## CHNH2 on Ir(111) with 9.7 preadsorbed F atoms per nm², periodic surface cell of 1.03 square nanometres
rev-vdW-DF2 results
smallest bond length between C of the adsorbate and Ir of the surface: 2.08 Å
smallest bond length between N of the adsorbate and Ir of the surface: 2.09 Å
C-H bond length of the adsorbed species: 1.10 Å
C-N bond length of the adsorbed species: 1.46 Å
N-H bond length of the adsorbed species: 1.04 Å